{"formula": "CoFe2O4", "sg": "Fd-3m", "xc": "GGA-PBE", "net magnetization [Bohr magnetons per atom]": 0.7, "experiment": "saturation moment per atom 0.529 μB (spinel, 0 K)"}
{"formula": "(100)-oriented CoCu2 surface", "sg": "I4/mmm", "case": "6.1 Å thick film", "xc": "r²SCAN", "net magnetization [Bohr magnetons per atom]": 0.6}
{"formula": "(100)-oriented TiVO4 surface", "sg": "P-42_1m", "case": "6.8 Å thick film", "xc": "GGA-PBEsol", "net magnetization [Bohr magnetons per atom]": 0.2}
{"formula": "Hf2MnAs2", "sg": "Cm", "xc": "LDA", "net magnetization [Bohr magnetons per atom]": 0.4}
{"formula": "gamma′-Ni3Ga", "xc": "GGA-PBE", "net magnetization [Bohr magnetons per atom]": 0.2, "experiment": "Ni3Ga (Pm-3m): saturation moment per atom 0.122 μB (doped with 1 at.% Fe; printed per Fe atom, magnetization)"}
{"formula": "(10-10)-oriented CoCu surface", "sg": "P6_3/mmc", "case": "4.3 Å thick film", "xc": "RPBE", "net magnetization [Bohr magnetons per atom]": 0.9}
{"formula": "rubidium iron molybdate (RbFeMo2O8)", "sg": "P-3m1", "case": "(10-10) surface, 4.9 Å thick film", "xc": "LDA", "net magnetization [Bohr magnetons per atom]": 0.2}
{"formula": "Cr2Si2Te5S", "case": "sheet", "xc": "LDA", "net magnetization [Bohr magnetons per atom]": 0.6}
{"formula": "Cu2AlInF8", "sg": "Immm", "xc": "BLYP", "net magnetization [Bohr magnetons per atom]": 0.0}
{"formula": "VSnSe4", "sg": "C2/m", "xc": "r2SCAN+rVV10", "net magnetization [Bohr magnetons per atom]": 0.2}
{"formula": "(0001)-oriented ilmenite-type MnNiO3 surface", "case": "18.2 Å thick film", "xc": "GGA-PBEsol", "remark": "not the ground state; doubtful", "net magnetization [Bohr magnetons per atom]": 1.0}
{"formula": "FeCo3", "sg": "Pm-3m", "xc": "GGA-PBEsol", "net magnetization [Bohr magnetons per atom]": 1.8}
{"formula": "(110)-oriented Fe2CoNi surface", "sg": "P4/mmm", "case": "6.1 Å thick film", "xc": "BLYP", "net magnetization [Bohr magnetons per atom]": 2.0}
{"formula": "VSnS4", "sg": "P2/m", "xc": "vdW-DF-cx", "net magnetization [Bohr magnetons per atom]": 0.1}
{"formula": "CoAg", "sg": "P-6m2", "case": "(11-20) surface, 8.0 Å film", "xc": "r²SCAN", "net magnetization [Bohr magnetons per atom]": 0.9}
{"formula": "bcc Fe", "sg": "Im-3m", "case": "(110) surface, 10.0 Å film", "xc": "GGA-PBE", "net magnetization [Bohr magnetons per atom]": 2.4}
{"formula": "cobalt (Co)", "case": "(0001) film, with a thickness of about 12 Å", "xc": "GGA-PBE", "net magnetization [Bohr magnetons per atom]": 1.7}
{"formula": "Fe2PtNi9", "sg": "P-3m1", "xc": "r²SCAN", "net magnetization [Bohr magnetons per atom]": 1.1}
{"formula": "Mg3Tm", "sg": "Pm-3m", "xc": "r²SCAN", "net magnetization [Bohr magnetons per atom]": 0.4}
{"formula": "(001)-oriented rutile cobalt difluoride surface", "case": "6.4 Å thick film", "xc": "PBE+U", "net magnetization [Bohr magnetons per atom]": 1.0}
{"formula": "PbCaTiRuO6", "sg": "I-4", "xc": "GGA-PBE", "net magnetization [Bohr magnetons per atom]": 0.2}
{"formula": "(11-20)-oriented AgCrSeTe surface", "sg": "R3m", "case": "7.5 Å thick film", "xc": "GGA-PBEsol", "net magnetization [Bohr magnetons per atom]": 0.8}
{"formula": "Fe3Rh3SiGe2", "sg": "P-6", "xc": "GGA-PBEsol", "net magnetization [Bohr magnetons per atom]": 0.9}
{"formula": "Bi2ScFeO6", "sg": "R3", "xc": "HSE", "net magnetization [Bohr magnetons per atom]": 0.5}